Simulation summary

r2SCAN+rVV10 gives La3 O1 Pb1 (space group Pm-3m) a formation energy of -1.66 eV atom⁻¹.

r2SCAN meta-GGA gives wolframite-type ScTaO4 (space group P2/c) a formation energy of -3.49 eV atom⁻¹.

r2SCAN meta-GGA gives Ca15CoS16 (space group I4/mmm) a formation energy of -2.29 eV atom⁻¹.

r2SCAN meta-GGA gives O9 Ta3 Y1 (space group P21/m) a formation energy of -3.32 eV atom⁻¹.